trigonal ordered Hg1.5Cd1.5SbBr3 (space group #164) / r2SCAN+rVV10 / calculated band gap Eg 1.7 eV
hexagonal Na1 Nb1 S2 (space group #187) / HSE06 / calculated band gap Eg 1.0 eV
AgCd(NO2)3 (space group R3) / GW (G0W0@r2SCAN) / calculated band gap Eg 4.8 eV
Tl3(TeO3)F (space group R3) / HSE06 / calculated band gap Eg 3.3 eV
trigonal Ac1 Cs2 La1 O4 (space group #164) / HSE06 / calculated band gap Eg 4.1 eV
orthorhombic Pb1 Se2 Sn1 (space group #31) / HSE06 / calculated band gap Eg 1.2 eV
Li5Zn4Ta7O24 (space group R3), start: r²SCAN / GW (G0W0@r2SCAN) / calculated band gap Eg 5.3 eV
rhombohedral iron(III) fluoride (space group #167) / r2SCAN+U / calculated band gap Eg 4.2 eV
orthorhombic H3 O1 Rb3 (space group #36) / r2SCAN+rVV10 / calculated band gap Eg 3.9 eV
monoclinic Be2 Pt1 Se3 (space group #9) / HSE06 / calculated band gap Eg 0.0 eV
orthorhombic Cs1 Nb3 O8 (space group #63) / HSE06 / calculated band gap Eg 4.0 eV
CaSmCuCoO6 (space group R3) / r²SCAN (remark: 4f levels left out) / calculated band gap Eg 0.3 eV
trigonal Li1 Mg1 Sb2 Sc1 (space group #156) / r²SCAN / calculated band gap Eg 0.3 eV
tetragonal Ba1 K2 Sn1 Te4 (space group #121) / r2SCAN+rVV10 / calculated band gap Eg 1.1 eV
rhombohedral Cd1 K4 P2 (space group #166) / HSE06 / calculated band gap Eg 1.5 eV
tetragonal Cs2 Hg1 I6 Pb1 (space group #87) / r2SCAN+rVV10 / calculated band gap Eg 1.0 eV
orthorhombic Au2 Ba1 Ge1 Se4 (space group #23) / HSE06 / calculated band gap Eg 1.0 eV
rhombohedral Pt2 Ra3 (space group #166) / r²SCAN / calculated band gap Eg 0.0 eV
cubic H6 Os1 Pb2 (space group #225) / G0W0 with spin-orbit coupling / calculated band gap Eg 1.7 eV
tetragonal ordered In0.5Al0.5O (space group #122) / HSE06 / calculated band gap Eg 2.2 eV